Simulation summary

diamond cubic Si (Fd-3m), Zn-C pair (ZnSi–CSi), charge -2, atom: Si with 3 Si at 2.34 to 2.36 Å and 1 Zn at 2.41 Å, 2.4 Å from the defect
functional: r2SCAN ΔSCF
remark: such values missed their lab check; one k-point can split like atoms by about 0.3 eV; the frozen core may make Si's shifts 10 to 20% too large
core-level Si 2p binding-energy shift (relative to the perfect crystal): -1.24 eV
initial-state part of the Si 2p shift (relative to the perfect crystal): -1.20 eV
final-state (screening) part of the Si 2p shift (relative to the perfect crystal): -0.04 eV

a 5-layer stack of WS2 in AbA CaC BcB AbA BaB stacking, sites lettered from the bottom, anions in capitals
functional: HSE06 on r2SCAN+rVV10 geometries
remark: not checked against measurements
valence band maximum relative to the vacuum above (at Γ): -5.456 eV
share of the valence band maximum on layer 1 from the bottom: 14 %
share of the valence band maximum on layer 2 from the bottom: 41 %
share of the valence band maximum on layer 3 from the bottom: 32 %
share of the valence band maximum on layer 4 from the bottom: 12 %
share of the valence band maximum on layer 5 from the bottom: 2 %

isolated P⁰–Ni⁰ atom pair, lowest-energy state found, zero impact parameter, as a function of c.m. collision energy
functional: scalar-relativistic ωB97M-V
remark: not checked against measurements
distance of closest approach (at 1 eV): 1.563 Å
distance of closest approach (at 3 eV): 1.481 Å
distance of closest approach (at 10 eV): 1.319 Å
distance of closest approach (at 30 eV): 1.111 Å
distance of closest approach (at 100 eV): 0.877 Å
distance of closest approach (at 300 eV): 0.682 Å

AlN(10-10) with NH2 on every surface Al and H on every surface N, one per atom, reaction N-H* + MgCp2 → N-Mg(C5H5)* + CpH (first ligand exchange), surface cell area 0.93 nm²
functional: r2SCAN+rVV10
H-C distance at the transition state (a bond that the reaction forms): 1.23 Å
Mg-N distance at the transition state (a bond that the reaction forms): 2.09 Å
N-H distance at the transition state (a bond that the reaction breaks): 1.66 Å
Mg-C distance at the transition state (a bond that the reaction breaks, shortest of 5): 2.52 Å
Mg-C distance at the transition state (a bond that the reaction breaks, longest of 5): 3.32 Å
lower bound on the transition state's imaginary frequency: 374 cm-1

Zr(SiH3)Cl3⁻(g) → ZrCl3⁻(g) + SiH3(g)
functional: ωB97M-V//ωB97X-D3(BJ)
remark: not checked against measurements; a ground state's spin is unsure
dissociation energy at 0 K: 2.80 eV

amorphous WO3 with 4.1 OH per nm² (a model of tungsten's native oxide), reaction OH* + BuSH → SBu* + H2O (BuSH = butanethiol), 1.46 nm² cell
functional: r2SCAN+rVV10
remark: not checked against measurements; one patch of a glass that a learned potential made
reaction energy (from the separated reactants to the separated products): -0.11 eV

gaseous pyridazine
functional: ωB97M-V without VV10//ωB97X-D3(BJ)
dipole moment: 4.23 D
mean static electronic polarizability: 8.68 Å³

amorphous InGaZnO4, O atom (neighbours Ga at 1.96 Å (which has 4 O), Ga at 2.00 Å (4 O), Ga at 2.02 Å (5 O), In at 2.17 Å (5 O); 2.41 Å from the defect) at an O vacancy (charge +2; the missing O was bonded to 1 In, 2 Ga and 1 Zn; nearest metals In at 2.3 Å, Zn at 2.3 Å, Ga at 2.4 Å, Ga at 2.7 Å and Ga at 2.9 Å)
functional: LAK on r2SCAN geometries
remark: such values missed their lab check; a learned potential made the glass; includes a lasting rearrangement of the glass
quadrupole coupling C_Q of ¹⁷O: -2.91 MHz
field-gradient asymmetry η: 0.04

the reaction NCCHO* → HCO* + CN* on Cu(111)
functional: rev-vdW-DF2
remark: not checked against measurements
reaction energy (each species adsorbed separately): 0.11 eV

unimolecular decomposition C2F5I⁻ → I⁻ + C2F5 in vacuum, parent molecule: pentafluoroiodoethane
functional: ωB97M-V//ωB97X-D3(BJ)
remark: not checked against measurements
dissociation energy at 0 K: 0.64 eV

MoOBr on Si-terminated Mo3Si(110)
functional: RPBE//rev-vdW-DF2
remark: the same calculation in rev-vdW-DF2 missed its lab check on binding energies
harmonic free energy of adsorption at 10 Pa (200 °C): -2.50 eV
harmonic free energy of adsorption at 10 Pa (300 °C): -2.20 eV
harmonic free energy of adsorption at 10 Pa (400 °C): -1.91 eV

Si–N bond cleavage by F⁻ in the silicon nitride cluster model Si(OH)3-NHSiH3 in aqueous solution, no further explicit waters, etchant at 1 mol/L, associative path
functional: ωB97M-V/C-PCM//B3LYP-D4
remark: this method missed its lab check; with so few waters the separated reactants lie too high, so the etchant seems too reactive; ωB97M-V's Si-N barriers are far below those from measured etch rates
Gibbs energy barrier at 25 °C (largest rise from the reactants or any minimum reached first): 72.5 kJ/mol
log10 of the Eyring rate per bond in s⁻¹ (25 °C, 1 mol/L of etchant): 0.1

Ni(111) with adsorbed CH3CH2C(O)CHCHCHCH
functional: rev-vdW-DF2
shortest bond from adsorbate C to surface Ni: 1.89 Å
shortest bond from adsorbate O to surface Ni: 1.96 Å
longest C-C bond length within the adsorbate: 1.52 Å
C-O bond length within the adsorbate: 1.32 Å

a stack of amorphous Al2O3 between TaN(001) electrodes with 4.8 more O per nm², interface 1
functional: r²SCAN
remark: one small model of the interface
areal density of N-Al bonds from electrode to oxide: 0.8 per nm²
mean length of N-Al bonds from electrode to oxide: 1.98 Å
areal density of Ta-O bonds from electrode to oxide: 10.3 per nm²
mean length of Ta-O bonds from electrode to oxide: 1.95 Å

zinc-blende GaAs, N at an interstitial site (N(i)), charge -1, atom: As with 1 N at 1.84 Å and 3 Ga at 2.37 to 2.69 Å, 1.8 Å from the defect
functional: r²SCAN
Bader charge of As (ground state): 0.00 e
change in the Bader charge of As (from the perfect crystal): 0.67 e

I in place of one Nb atom 0.7 Å below the Si-terminated NbSi2(10-12) surface, I relaxes off the site
functional: r2SCAN+rVV10 on rescaled rev-vdW-DF2 geometries
remark: the same calculation in rev-vdW-DF2 missed its lab check on pure metals; a host atom moved far off its site; reference state: a host atom moved far off its site
segregation energy (from the like site 4.1 Å deep, negative if this site is favored): -6.09 eV

polar orthorhombic (Pca21) ZrO2 with N on 3.12% of the anion sites and compensating vacancies on 1.56% of the O sites, (001) layer strained +2% along both in-plane axes, Zr32O61N2 cell, single ferroelectric domain, long axis labeled 1, polarized along axis 3 relative to the fluorite structure
functional: r²SCAN
remark: not checked against measurements
piezoelectric constant d33,f of a clamped film (along its normal): -4.98 pm/V

OH-terminated α-cristobalite SiO2(101) bearing 4.9 single Si–OH groups per square nanometer, O atom (in Cl3H2Hf2O3; bonded to H and 2 Hf) of the adsorbed product of the step Hf-O-H* + HfCl4 → Hf-O-HfCl3* + HCl (earlier: HfCl4 binds at O-H and loses Cl as HCl, then H2O replaces the grafted group's Cl with OH, releasing HCl (three times)), at a coverage of 0.61/nm²
functional: r2SCAN on r2SCAN+rVV10 geometries
remark: the product may have lower forms
Bader charge of O (ground state): -1.32 e
Bader charge of O (with the core hole, counting its charge): -0.82 e
adsorbate's gain of Bader electrons with the core hole (which overstates the charge transfer): 0.14

CrB-type YSi, at the r2SCAN equilibrium geometry, lattice constants ordered c < a < b
functional: LAK
ballistic conductance per area (across the (001) plane): 0.689 ×10¹⁵ S/m²
ballistic conductance per area (across the (100) plane): 0.189 ×10¹⁵ S/m²
ballistic conductance per area (across the (010) plane): 0.280 ×10¹⁵ S/m²
ballistic conductance per area (across the (110) plane): 0.208 ×10¹⁵ S/m²
ballistic conductance per area (across the (101) plane): 0.530 ×10¹⁵ S/m²
ballistic conductance per area (across the (011) plane): 0.652 ×10¹⁵ S/m²

reaction MoF6(g) + 3/2 N2H4(g) → Mo(s) + 3/2 N2(g) + 6 HF(g)
functional: optB88-vdW//rev-vdW-DF2
remark: this method missed its lab check, putting depositions too far uphill
electronic reaction energy: 1.37 eV
reaction free energy with each gas at 1 bar (200 °C): -2.34 eV
reaction free energy with each gas at 1 bar (300 °C): -3.03 eV
reaction free energy with each gas at 1 bar (400 °C): -3.74 eV

interstitially incorporated Ir in amorphous Ta4N, geometry-optimized from the largest cavities, site average
functional: PBEsol on r2SCAN geometries
remark: not checked against measurements; a learned potential made the glass
solution energy (against bulk Ir): -1.23 eV

wurtzite AlN with Mg on 16.7% of the cation sites and Ti on 16.7% of the cation sites, stress-free, one quasi-random Al32Mg8Ti8N48 cell
functional: r2SCAN+rVV10
mean Born effective charge of N (perpendicular to c): -2.64 e
mean Born effective charge of N (along c): -2.82 e

the reaction CH3C* + O* → CH2C* + OH* on Ir(111)
functional: rev-vdW-DF2
remark: this method missed its lab check
activation barrier from the separately adsorbed reactants: 1.65 eV

reaction MoH2(Cp)* → MoH2* + (Cp)* on Si-terminated hexagonal MoSi2(10-11)
functional: rev-vdW-DF2
remark: this method puts whole depositions too far uphill; the surface itself rearranges; an adsorbed atom has sunk below the surface
reaction energy (each species adsorbed separately): 2.23 eV